DFT results

r2SCAN with semicore states run on amorphous-phase InGaZnO₄, O atom (bonded to 2 In, 1 Ga and 1 Zn at 1.93 to 2.27 Å) (the lower in coupling of 2 such), quenched, defect-free, sample ID 6 (remark: such values missed their lab check; a learned potential made the glass) finished: electric quadrupole coupling constant C_Q of the O-17 nucleus = -2.22 MHz